formula & system & functional & remark & Cl–In stretching force constant for the 2 nearest In atoms among the neighbors of Cl and of its initial site [eV/Å²] & stretching constant k(Cl–In) for the 3rd–4th nearest In among atoms neighboring Cl or its starting site [eV/Å²] \\
\hline
zinc-blende indium monophosphide & Cl_P center, charge-neutral defect, Cl relaxed from the lattice site to an interstitial-like position next to a vacancy & HSE06 hybrid DFT & rough, as an atom is too loosely held to be harmonic & 2.7 & 0.7 \\